Crystal	Symmetry	Case	Theory	Calculated VBM–CBM gap [eV]
HgZn7Se7Te	P3m1	uniaxially strained by +1% along [0001]	LDA	0.00
SO3	Ama2	-	HSE06+D3	7.00
Zn2Mg2S2TeSe	Pm	cell parameters taken from Mg2Cd2S2TeSe	SOGGA11-X	3.58
AlIn5P5As	P3m1	-	RS-DDH	1.07
SbGaN2	P3m1	at 3 GPa	PBEsol	0.00
PbSnRu	Ima2	-	PBEsol+SOC	0.00
Sn3Zn4SiP8	C2	(001) plane strained biaxially by -1.2%	HSE12s	1.87
Mg2Ba	C2/c	-	HSE06	0.00